{"formula": "Zr2Hf2CoIrSi4", "sg": "C222", "case": "with the lattice vectors of Zr2Ta2CoIrSi4", "xc": "LDA", "magnetic moment [Bohr magnetons per atom]": 0.04}
{"formula": "NaMoCl6", "sg": "R-3", "case": "uniaxial strain ε = +2% along [0001]", "xc": "GGA-PBEsol", "magnetic moment [Bohr magnetons per atom]": 0.12}